Relaxed structures from a DFT study of Ga on Sb's site next to Ga on Sb's site in GaSb (F-43m)

They can include metastable forms and reference structures, such as a clean host or a free molecule. Learned potentials proposed many of the starting structures, and made any amorphous part.

A periodic cell (Ga130Sb126, charge -2), relaxed in r2SCAN:
256
Lattice="-12.2643 12.2643 12.2643 12.2643 -12.2643 12.2643 12.2643 12.2643 -12.2643" pbc="T T T"
Ga 12.27 12.256 -9.2
Sb 7.668 10.727 -7.67
Sb 13.8 10.719 -7.668
Ga 9.198 6.137 -6.13
Ga 15.307 6.137 -6.128
Ga 12.258 9.196 -6.13
Ga 9.201 12.268 -6.142
Ga 6.13 15.339 -6.13
Sb 10.727 4.608 -4.584
Sb 7.662 7.667 -4.6
Sb 13.787 7.668 -4.584
Sb 10.728 10.733 -4.6
Sb 7.672 13.796 -4.616
Sb 4.595 16.859 -4.594
Ga 3.065 3.065 -3.066
Ga 9.194 3.068 -3.06
Ga 15.329 3.066 -3.067
Ga 6.125 6.139 -3.063
Ga 18.39 6.127 -3.068
Ga 9.189 9.206 -3.061
Ga 6.123 12.272 -3.087
Ga 12.256 12.27 -3.063
Ga 9.181 15.341 -3.068
Ga 3.076 21.446 -3.068
Ga 12.255 6.14 -3.05
Ga 3.065 15.33 -3.033
Ga 6.126 18.391 -3.047
Sb 16.862 1.533 -1.528
Sb 1.533 4.604 -1.533
Sb 7.659 4.602 -1.529
Sb 13.797 4.598 -1.528
Sb 4.596 7.678 -1.536
Sb 10.723 7.672 -1.523
Sb 7.656 10.739 -1.54
Sb 1.575 10.769 -1.521
Sb 4.619 13.775 -1.548
Sb 10.717 13.799 -1.536
Sb 7.626 16.82 -1.521
Sb 4.555 19.891 -1.521
Sb 1.534 22.982 -1.536
Ga 15.326 -0.003 0.003
Ga 21.467 -0.003 0.008
Ga 0.004 3.067 0.001
Ga 6.126 3.064 0.001
Ga 12.26 3.062 0.003
Ga 18.398 3.069 0.003
Ga 3.061 6.148 -0.001
Ga 9.192 6.134 0.008
Ga 15.333 6.135 0.003
Ga 6.122 9.216 0.01
Ga 12.26 9.203 0.008
Ga 0.02 9.254 -0.002
Ga 9.178 12.273 0.01
Ga 0.008 21.443 0.01
Ga 3.006 12.402 0.075
Ga 0.137 15.271 0.075
Ga 5.993 15.389 0.075
Ga 3.124 18.258 0.075
Ga 1.599 13.864 1.411
Ga 4.531 16.796 1.411
Sb 16.86 -1.536 1.535
Sb 1.537 1.527 1.529
Sb 7.657 1.524 1.532
Sb 13.786 1.522 1.537
Sb 19.931 1.535 1.535
Sb -1.527 4.607 1.532
Sb 4.593 4.604 1.529
Sb 10.728 4.596 1.534
Sb 16.873 4.609 1.537
Sb 1.539 7.692 1.532
Sb 7.659 7.67 1.532
Sb 13.798 7.667 1.534
Sb 10.725 10.736 1.531
Sb 4.587 10.766 1.501
Sb 7.629 13.808 1.501
Sb -1.499 16.852 1.501
Sb 1.544 19.893 1.501
Sb -1.529 22.989 1.531
Sb -1.416 10.849 1.566
Ga -2.996 9.269 3.047
Ga 0.237 12.502 3.027
Ga 3.065 15.33 2.969
Ga 5.893 18.157 3.027
Ga 6.119 -0.019 3.058
Ga 12.239 -0.025 3.063
Ga 18.396 -0.001 3.068
Ga -3.061 3.072 3.064
Ga 3.065 3.065 3.063
Ga 9.191 3.059 3.064
Ga 15.329 3.065 3.068
Ga 6.125 6.139 3.065
Ga 12.263 6.132 3.068
Ga 0.011 6.15 3.058
Ga 3.084 9.237 3.059
Ga 9.19 9.204 3.068
Ga 6.117 12.277 3.062
Ga 12.256 12.27 3.065
Ga -3.028 15.349 3.059
Ga 9.158 15.311 3.059
Ga 0.012 18.382 3.062
Ga 3.046 21.423 3.059
Ga -3.06 21.455 3.068
Sb 7.651 -1.555 4.593
Sb 13.789 -1.54 4.596
Sb -1.525 1.533 4.591
Sb 4.595 1.526 4.594
Sb 10.724 1.525 4.596
Sb 16.862 1.532 4.599
Sb -4.594 4.606 4.596
Sb 1.535 4.605 4.594
Sb 7.655 4.598 4.591
Sb 13.796 4.599 4.599
Sb -1.521 7.686 4.593
Sb 4.594 7.676 4.597
Sb 10.726 7.669 4.594
Sb -4.579 10.744 4.593
Sb 7.655 10.74 4.596
Sb 1.54 10.765 4.59
Sb -1.5 13.805 4.59
Sb 4.574 13.821 4.582
Sb 10.719 13.801 4.597
Sb 1.556 16.839 4.582
Sb -4.589 16.859 4.597
Sb 7.63 16.855 4.59
Sb -1.525 19.92 4.596
Sb 4.59 19.895 4.59
Ga 6.112 -3.088 6.125
Ga 12.248 -3.073 6.126
Ga 18.392 -3.071 6.123
Ga 3.062 -0.007 6.131
Ga 9.191 -0.016 6.126
Ga 15.32 0.001 6.134
Ga 0.002 3.071 6.128
Ga 6.128 3.06 6.128
Ga 12.265 3.056 6.134
Ga -3.061 6.147 6.126
Ga 3.068 6.138 6.131
Ga 9.193 6.128 6.123
Ga 15.339 6.13 6.134
Ga -6.118 9.204 6.126
Ga 0.018 9.219 6.125
Ga 6.136 9.199 6.134
Ga 12.267 9.202 6.123
Ga -3.046 12.283 6.125
Ga 3.087 12.259 6.137
Ga 9.196 12.259 6.134
Ga -6.127 15.333 6.131
Ga 6.136 15.308 6.137
Ga -0.006 15.352 6.137
Sb 16.863 -1.541 7.648
Sb 10.722 4.599 7.648
Sb 13.796 7.672 7.649
Sb 10.726 -7.664 7.669
Sb 16.863 -7.665 7.663
Sb 7.66 -4.603 7.664
Sb 13.793 -4.599 7.659
Sb 4.6 -1.537 7.669
Sb 10.734 -1.53 7.668
Sb 1.531 1.532 7.663
Sb 7.665 1.529 7.659
Sb 13.8 1.536 7.671
Sb -1.535 4.602 7.659
Sb 4.598 4.599 7.663
Sb -4.604 7.661 7.668
Sb 1.53 7.669 7.669
Sb 7.666 7.663 7.665
Sb -1.53 10.734 7.664
Sb 4.607 10.728 7.68
Sb 10.732 10.728 7.665
Sb -4.596 13.795 7.669
Sb 1.536 13.801 7.658
Sb 7.667 13.788 7.68
Sb 4.594 16.859 7.658
Ga 9.201 -9.201 9.205
Ga 12.261 -6.123 9.201
Ga 3.063 -3.063 9.205
Ga 9.199 -3.065 9.197
Ga 15.318 -3.051 9.196
Ga 6.141 -0.003 9.201
Ga 12.268 0.004 9.217
Ga 3.065 3.066 9.198
Ga 9.213 3.054 9.196
Ga -0.011 6.134 9.201
Ga 6.138 6.125 9.201
Ga 12.271 6.123 9.177
Ga -3.069 9.196 9.197
Ga 3.067 9.194 9.205
Ga 9.206 9.189 9.204
Ga -6.131 12.254 9.201
Ga 0.004 12.269 9.196
Ga 6.139 12.256 9.214
Ga 12.269 12.256 9.201
Sb 10.736 -10.735 10.735
Sb 7.669 -7.659 10.735
Sb 4.605 -4.595 10.735
Sb 10.744 -4.575 10.742
Sb 1.529 -1.528 10.735
Sb 7.689 -1.52 10.742
Sb 4.603 1.534 10.731
Sb 10.769 1.575 10.743
Sb 1.526 4.597 10.731
Sb 7.677 4.597 10.728
Sb 13.775 4.62 10.717
Sb -1.559 7.651 10.742
Sb 4.601 7.659 10.735
Sb 10.739 7.656 10.724
Sb -4.614 10.706 10.742
Sb 1.525 10.726 10.735
Sb 7.671 10.723 10.741
Sb -7.668 13.791 10.731
Sb -1.539 13.79 10.735
Ga 9.208 -6.117 12.263
Ga 6.147 -3.056 12.263
Ga 3.066 0.005 12.265
Ga 9.253 0.02 12.263
Ga -0.018 3.069 12.264
Ga 6.148 3.062 12.264
Ga -3.124 6.111 12.263
Ga 3.064 6.127 12.265
Ga 9.216 6.123 12.274
Ga -6.154 9.141 12.263
Ga -0.017 9.187 12.263
Ga 6.134 9.192 12.272
Ga -9.196 12.247 12.264
Ga -3.078 12.248 12.263
Sb 7.703 -4.561 13.801
Sb 4.607 -1.526 13.796
Sb 1.526 1.538 13.793
Sb 7.692 1.54 13.796
Sb -1.562 4.591 13.796
Sb 4.604 4.593 13.793
Sb -4.718 7.547 13.831
Sb 1.523 7.657 13.796
Sb 7.67 7.66 13.796
Sb -7.674 10.703 13.796
Sb -1.573 10.692 13.801
Ga 6.155 -6.109 15.328
Ga 3.071 -3.06 15.328
Ga 6.149 0.012 15.322
Ga 3.065 3.066 15.327
Ga -0.02 6.119 15.322
Ga 6.138 6.125 15.329
Ga -3.138 9.127 15.312
Ga 3.059 9.191 15.328
Sb 4.605 -4.593 16.86
Sb 1.533 -1.525 16.855
Sb 4.604 1.535 16.859
Sb 1.525 4.596 16.859
Sb -1.555 7.651 16.857
Sb 4.597 7.656 16.855
Ga 3.07 0.002 18.392
Ga -0.008 3.063 18.396
Ga -3.088 6.113 18.39
Ga 3.06 6.129 18.392
Sb 4.601 -1.535 19.923
Sb 1.532 1.532 19.928

A periodic cell (Ga130Sb126, charge -3, net moment 1 μB), relaxed in r2SCAN:
256
Lattice="-12.2643 12.2643 12.2643 12.2643 -12.2643 12.2643 12.2643 12.2643 -12.2643" pbc="T T T"
Sb 7.667 10.726 -7.668
Ga 12.259 9.189 -6.14
Ga 9.197 12.265 -6.135
Ga 6.14 15.35 -6.141
Sb 16.863 4.6 -4.598
Sb 7.666 7.66 -4.602
Sb 13.796 7.662 -4.601
Sb 4.603 10.733 -4.604
Sb 10.729 10.728 -4.602
Sb 7.666 13.805 -4.603
Ga 21.455 3.069 -3.063
Ga 6.126 6.127 -3.071
Ga 12.255 6.121 -3.077
Ga 3.067 9.206 -3.065
Ga 9.191 9.195 -3.069
Ga 15.329 9.192 -3.064
Ga 6.132 12.271 -3.069
Ga 12.265 12.258 -3.066
Ga 3.07 15.345 -3.072
Sb 16.868 1.532 -1.528
Sb 1.532 4.602 -1.531
Sb 7.666 4.596 -1.538
Sb 13.796 4.597 -1.536
Sb 4.599 7.664 -1.534
Sb 10.726 7.66 -1.538
Sb 1.536 10.733 -1.536
Sb 7.664 10.734 -1.532
Sb 13.795 10.728 -1.531
Sb 4.597 13.802 -1.535
Sb 1.528 16.86 -1.53
Ga 3.067 0.005 -0.007
Ga 21.461 0 0.003
Ga -0.006 3.076 0.008
Ga 6.13 3.063 -0.007
Ga 12.259 3.058 -0.009
Ga 18.395 3.073 0.004
Ga 3.067 6.133 0.008
Ga 9.191 6.129 -0.003
Ga 15.329 6.134 -0.006
Ga -0.001 9.218 0.02
Ga 6.127 9.2 0.002
Ga 12.26 9.192 -0.006
Ga 3.055 12.275 0.004
Ga 9.201 12.266 0
Ga 6.135 15.342 -0.012
Ga 3.07 18.403 -0.015
Sb 1.534 1.534 1.533
Sb 7.667 1.53 1.528
Sb 13.798 1.533 1.532
Sb 19.932 1.539 1.537
Sb -1.534 4.614 1.536
Sb 4.603 4.594 1.535
Sb 10.729 4.596 1.53
Sb 16.868 4.611 1.537
Sb 1.536 7.662 1.535
Sb 7.664 7.666 1.536
Sb 13.795 7.667 1.53
Sb 4.593 10.732 1.534
Sb 10.735 10.733 1.535
Sb 1.515 13.794 1.537
Sb 7.664 13.801 1.529
Sb 4.597 16.866 1.528
Sb 1.536 19.929 1.53
Sb -1.535 22.99 1.535
Sb -1.557 16.826 1.571
Ga -0.007 18.379 3.046
Ga 9.197 -3.063 3.066
Ga 15.332 -3.074 3.071
Ga -0.002 0 3.066
Ga 6.134 0 3.066
Ga 12.262 0 3.066
Ga 18.399 0 3.066
Ga -3.069 3.084 3.071
Ga 3.068 3.064 3.074
Ga 9.197 3.063 3.067
Ga 15.332 3.074 3.061
Ga -0.007 6.15 3.086
Ga 6.132 6.129 3.073
Ga 12.265 6.132 3.06
Ga 3.055 9.202 3.077
Ga 9.201 9.198 3.068
Ga -0.049 12.264 3.066
Ga 6.128 12.264 3.066
Ga 3.055 15.327 3.056
Sb 4.603 -4.594 4.598
Sb 10.729 -4.596 4.602
Sb 1.534 -1.534 4.599
Sb 7.667 -1.53 4.605
Sb 13.798 -1.533 4.601
Sb -1.535 1.539 4.597
Sb 4.604 1.531 4.606
Sb 10.729 1.531 4.605
Sb 16.868 1.54 4.597
Sb 1.536 4.6 4.602
Sb 7.666 4.595 4.607
Sb 13.795 4.601 4.6
Sb -1.557 7.703 4.562
Sb 4.597 7.663 4.604
Sb 10.734 7.665 4.603
Sb 1.515 10.735 4.596
Sb 7.664 10.727 4.603
Sb -1.549 13.81 4.612
Sb 4.593 13.796 4.598
Sb -4.569 16.823 4.581
Sb 1.536 16.866 4.598
Sb -1.534 19.914 4.597
Ga -3.165 12.174 5.98
Ga 9.191 -6.129 6.135
Ga 15.329 -6.134 6.138
Ga 6.13 -3.063 6.139
Ga 12.259 -3.058 6.142
Ga 18.395 -3.073 6.129
Ga 3.067 -0.005 6.14
Ga 15.333 0.007 6.13
Ga -0.002 3.071 6.137
Ga 12.262 3.07 6.137
Ga 3.07 6.126 6.147
Ga 9.205 6.128 6.141
Ga -3.061 6.18 6.125
Ga 15.343 6.152 6.109
Ga -0.027 9.198 6.132
Ga 6.135 9.186 6.144
Ga 12.279 9.207 6.123
Ga 3.055 12.254 6.129
Ga 9.201 12.263 6.132
Ga -0.001 15.31 6.112
Ga 6.127 15.328 6.13
Ga -3.084 18.374 6.119
Ga 3.067 18.395 6.124
Ga 9.195 0.004 6.15
Ga 6.14 3.057 6.152
Sb -4.633 7.739 7.592
Sb -1.557 10.769 7.628
Sb -4.569 13.78 7.625
Sb 10.726 -7.66 7.67
Sb 7.666 -4.596 7.67
Sb 13.796 -4.597 7.669
Sb 4.603 -1.529 7.678
Sb 10.73 -1.53 7.68
Sb 1.531 1.534 7.668
Sb 7.666 1.529 7.694
Sb 13.8 1.536 7.666
Sb -1.54 4.616 7.657
Sb 4.604 4.592 7.683
Sb 10.725 4.59 7.682
Sb 16.868 4.616 7.658
Sb 7.664 7.647 7.683
Sb 1.528 7.668 7.662
Sb 13.805 7.669 7.662
Sb 4.597 10.726 7.668
Sb 10.734 10.728 7.666
Sb 1.536 13.796 7.668
Sb 7.664 13.795 7.665
Sb -1.533 16.853 7.655
Ga 15.329 -9.192 9.197
Ga 6.126 -6.127 9.203
Ga 12.255 -6.121 9.21
Ga 9.18 -3.053 9.221
Ga 6.136 -0.014 9.242
Ga 12.257 0.02 9.216
Ga 3.079 3.043 9.218
Ga -3.06 3.075 9.194
Ga 9.203 3.059 9.246
Ga 0.005 6.129 9.202
Ga 6.157 6.089 9.241
Ga 12.27 6.135 9.195
Ga -6.108 6.175 9.156
Ga -3.061 9.206 9.151
Ga 3.07 9.184 9.205
Ga 9.205 9.189 9.203
Ga -0.007 12.244 9.181
Ga -6.128 12.278 9.155
Ga 6.132 12.258 9.201
Ga -3.084 15.317 9.176
Ga 3.067 15.322 9.197
Sb 10.729 -10.728 10.735
Sb 7.666 -7.66 10.734
Sb 4.604 -4.59 10.741
Sb 10.732 -4.588 10.742
Sb -1.53 1.536 10.731
Sb -4.6 4.617 10.714
Sb 1.54 4.595 10.735
Sb 4.604 7.648 10.739
Sb 10.725 7.649 10.74
Sb -7.661 7.673 10.714
Sb -1.54 7.674 10.715
Sb -4.598 10.735 10.703
Sb 1.536 10.728 10.731
Sb 7.666 10.723 10.736
Sb 13.795 10.73 10.729
Sb -7.661 13.794 10.719
Sb -1.534 13.795 10.716
Sb 7.696 -1.515 10.772
Sb 4.616 1.542 10.765
Sb 10.707 1.495 10.769
Sb 7.631 4.526 10.805
Ga -6.125 9.207 12.245
Ga -3.069 12.26 12.247
Ga 9.18 -6.11 12.277
Ga 6.133 -3.047 12.283
Ga 3.09 -0.024 12.268
Ga 0.015 3.057 12.274
Ga 12.237 3.066 12.265
Ga -3.06 6.136 12.255
Ga 3.079 6.112 12.288
Ga 9.203 6.084 12.272
Ga -0.002 9.194 12.26
Ga 6.14 9.179 12.274
Ga 12.262 9.193 12.26
Ga 3.068 12.257 12.266
Ga 9.099 0.09 12.417
Ga 6.221 2.874 12.456
Sb 7.696 -4.559 13.815
Sb 4.641 -1.494 13.837
Sb 10.715 -1.546 13.785
Sb 1.555 1.529 13.801
Ga 7.709 1.487 13.844
Sb -1.53 4.6 13.794
Sb 4.616 4.565 13.789
Sb 7.666 7.637 13.802
Sb -4.598 7.67 13.79
Sb 1.531 7.663 13.797
Sb -7.661 10.734 13.791
Sb -1.535 10.733 13.792
Sb 4.604 10.724 13.8
Ga 9.099 2.913 15.24
Ga 6.136 -6.088 15.317
Ga 3.09 -3.063 15.307
Ga 0.017 0 15.331
Ga 6.32 0 15.331
Ga -3.063 3.066 15.329
Ga -6.132 6.135 15.324
Ga 0.001 6.133 15.337
Ga 6.136 6.088 15.345
Ga -9.196 9.2 15.323
Ga 9.195 9.18 15.326
Ga 9.099 -2.914 15.421
Ga 3.09 3.063 15.355
Ga 7.709 -1.487 16.818
Sb 4.641 1.494 16.824
Sb 7.666 -7.637 16.859
Sb 4.616 -4.565 16.872
Sb 1.555 -1.529 16.86
Sb -1.529 1.532 16.862
Sb -4.6 4.599 16.861
Sb 1.531 4.597 16.867
Sb 4.603 7.653 16.86
Ga 6.221 -2.874 18.205
Ga 3.09 0.024 18.393
Ga 6.133 3.047 18.378
Ga -0.004 3.073 18.403
Sb 4.616 -1.542 19.896
Sb 1.531 1.536 19.928
Sb 4.604 4.59 19.92
Ga 3.079 -3.043 21.443
Ga 0.001 0.006 21.463
